Calculations on a three-step thermal ALD cycle Ru(Me-amd)2(CO)$_{2}$ → HI → H$_{2}$ depositing Ru on Ru(0001) (doses: 10 Pa for 2 s then 100 Pa for 10 s then 100 Pa for 10 s, with 5 s purges, Me-amd: N,N'-dimethylacetamidinate) with a mean-field microkinetic model on r2SCAN+rVV10//rev-vdW-DF2 (worse than guessing on published processes) (remark: this model missed its lab check; the precursor already loosens a ligand as it lands; the model has no sink for the precursor's carbon, so any that stays limits growth; self-limited growth, with solid C favoured) yield a net number of Ru atoms deposited per unit area per cycle at 200 °C of 0.21 atoms/nm².